an isolated pair of neutral Pd and Xe atoms, lowest electronic state found, classical scattering by the repulsive part of the potential, by centre-of-mass energy by scalar-relativistic r2SCAN (remark: not checked against measurements) → momentum-transport cross section for collisions at 100 eV 5.36 Å², momentum-transport cross section for collisions at 300 eV 3.55 Å², momentum-transport cross section for collisions at 1000 eV 2.02 Å², momentum-transport cross section for collisions at 3000 eV 1.09 Å²
isolated neutral K–Fe atom pair, lowest electronic state obtained, classical binary collision, repulsive part of the potential only, energy in the centre-of-mass frame by scalar-relativistic ωB97M-V (remark: not checked against measurements) → momentum-transport cross section for collisions at 100 eV 3.08 Å², momentum-transport cross section for collisions at 300 eV 1.81 Å², momentum-transport cross section for collisions at 1000 eV 0.966 Å², momentum-transport cross section for collisions at 3000 eV 0.461 Å²
an isolated pair of neutral K and Pb atoms, lowest electronic state found, classical scattering by the repulsive part of the potential, by centre-of-mass energy by scalar-relativistic r2SCAN (remark: not checked against measurements) → momentum-transport cross section for collisions at 100 eV 5.03 Å², momentum-transport cross section for collisions at 300 eV 3.01 Å², momentum-transport cross section for collisions at 1000 eV 1.60 Å², momentum-transport cross section for collisions at 3000 eV 0.823 Å²
an isolated pair of neutral C and Mo atoms, lowest electronic state found, classical scattering by the repulsive part of the potential, by centre-of-mass energy by scalar-relativistic r2SCAN (remark: not checked against measurements) → momentum-transport cross section for collisions at 100 eV 2.40 Å², momentum-transport cross section for collisions at 300 eV 1.44 Å², momentum-transport cross section for collisions at 1000 eV 0.678 Å², momentum-transport cross section for collisions at 3000 eV 0.297 Å²
isolated neutral Co–Ba atom pair, lowest electronic state obtained, classical binary collision, repulsive part of the potential only, energy in the centre-of-mass frame by scalar-relativistic ωB97M-V (remark: not checked against measurements) → momentum-transport cross section for collisions at 100 eV 4.13 Å², momentum-transport cross section for collisions at 300 eV 2.71 Å², momentum-transport cross section for collisions at 1000 eV 1.54 Å², momentum-transport cross section for collisions at 3000 eV 0.817 Å²
isolated neutral As–Nb atom pair, lowest electronic state obtained, classical binary collision, repulsive part of the potential only, energy in the centre-of-mass frame by scalar-relativistic ωB97M-V (remark: not checked against measurements) → momentum-transport cross section for collisions at 100 eV 4.51 Å², momentum-transport cross section for collisions at 300 eV 2.78 Å², momentum-transport cross section for collisions at 1000 eV 1.48 Å², momentum-transport cross section for collisions at 3000 eV 0.797 Å²
isolated neutral He–Hg atom pair, lowest electronic state obtained, classical binary collision, repulsive part of the potential only, energy in the centre-of-mass frame by scalar-relativistic PBE0 (remark: not checked against measurements) → momentum-transport cross section for collisions at 100 eV 1.86 Å², momentum-transport cross section for collisions at 300 eV 0.960 Å², momentum-transport cross section for collisions at 1000 eV 0.416 Å², momentum-transport cross section for collisions at 3000 eV 0.166 Å²
isolated neutral As–Sn atom pair, lowest electronic state obtained, classical binary collision, repulsive part of the potential only, energy in the centre-of-mass frame by scalar-relativistic Hartree-Fock (remark: not checked against measurements) → momentum-transport cross section for collisions at 100 eV 4.70 Å², momentum-transport cross section for collisions at 300 eV 3.00 Å², momentum-transport cross section for collisions at 1000 eV 1.68 Å², momentum-transport cross section for collisions at 3000 eV 0.876 Å²
isolated neutral Ca–Ni atom pair, lowest electronic state obtained, classical binary collision, repulsive part of the potential only, energy in the centre-of-mass frame by scalar-relativistic MP2 (remark: not checked against measurements; far from CCSD(T), as second order isn't enough) → momentum-transport cross section for collisions at 100 eV 3.00 Å², momentum-transport cross section for collisions at 300 eV 1.83 Å², momentum-transport cross section for collisions at 1000 eV 0.999 Å², momentum-transport cross section for collisions at 3000 eV 0.495 Å²
isolated neutral Cr–Sn atom pair, lowest electronic state obtained, classical binary collision, repulsive part of the potential only, energy in the centre-of-mass frame by scalar-relativistic CCSD(T) (remark: not checked against measurements; less sure, as one determinant describes the pair poorly) → momentum-transport cross section for collisions at 100 eV 4.56 Å², momentum-transport cross section for collisions at 300 eV 2.77 Å², momentum-transport cross section for collisions at 1000 eV 1.44 Å², momentum-transport cross section for collisions at 3000 eV 0.759 Å²
an isolated pair of neutral As and Rb atoms, lowest electronic state found, classical scattering by the repulsive part of the potential, by centre-of-mass energy by scalar-relativistic MP2 (remark: not checked against measurements) → momentum-transport cross section for collisions at 100 eV 4.52 Å², momentum-transport cross section for collisions at 300 eV 2.72 Å², momentum-transport cross section for collisions at 1000 eV 1.45 Å², momentum-transport cross section for collisions at 3000 eV 0.762 Å²
isolated neutral Si–Fe atom pair, lowest electronic state obtained, classical binary collision, repulsive part of the potential only, energy in the centre-of-mass frame by scalar-relativistic PBE0 (remark: not checked against measurements) → momentum-transport cross section for collisions at 100 eV 2.88 Å², momentum-transport cross section for collisions at 300 eV 1.74 Å², momentum-transport cross section for collisions at 1000 eV 0.840 Å², momentum-transport cross section for collisions at 3000 eV 0.383 Å²
isolated neutral Ti–Pb atom pair, lowest electronic state obtained, classical binary collision, repulsive part of the potential only, energy in the centre-of-mass frame by scalar-relativistic MP2 (remark: not checked against measurements; less sure, as one determinant describes the pair poorly) → momentum-transport cross section for collisions at 100 eV 4.96 Å², momentum-transport cross section for collisions at 300 eV 3.03 Å², momentum-transport cross section for collisions at 1000 eV 1.64 Å², momentum-transport cross section for collisions at 3000 eV 0.870 Å²
isolated neutral H–Mo atom pair, lowest electronic state obtained, classical binary collision, repulsive part of the potential only, energy in the centre-of-mass frame by scalar-relativistic ωB97M-V (remark: not checked against measurements) → momentum-transport cross section for collisions at 100 eV 1.09 Å², momentum-transport cross section for collisions at 300 eV 0.512 Å², momentum-transport cross section for collisions at 1000 eV 0.172 Å², momentum-transport cross section for collisions at 3000 eV 0.0543 Å²
isolated neutral Mg–Ba atom pair, lowest electronic state obtained, classical binary collision, repulsive part of the potential only, energy in the centre-of-mass frame by scalar-relativistic CCSD(T) (remark: not checked against measurements; less sure, as one determinant describes the pair poorly) → momentum-transport cross section for collisions at 100 eV 4.41 Å², momentum-transport cross section for collisions at 300 eV 2.41 Å², momentum-transport cross section for collisions at 1000 eV 1.19 Å², momentum-transport cross section for collisions at 3000 eV 0.559 Å²
isolated Ga⁰–Ga⁰ atom pair, lowest electronic state obtained, classical binary collision, repulsive part of the potential only, energy in the centre-of-mass frame by scalar-relativistic CCSD(T) (remark: not checked against measurements) → momentum-transport cross section for collisions at 100 eV 3.65 Å², momentum-transport cross section for collisions at 300 eV 2.33 Å²